Calculated properties

AlTeAt (No. 2)
functional: rVV10
volume: 37.6 Å³/atom